r²SCAN+rVV10 gives a N adatom on Au(111) a d$_{min}$(adatom–Au) at the lowest-energy adsorption site of 2.04 Å, a vertical adatom height in the most favourable adsorption site, referenced to the clean surface's outermost atom of 1.03 Å, a Bader charge at the most stable site of -0.69 e, a magnitude of the Hirshfeld atomic spin population N↑ − N↓ of the adatom at the minimum-energy site of 0.00 μB and a hcp-hollow energy minus fcc-hollow energy of 0.241 eV.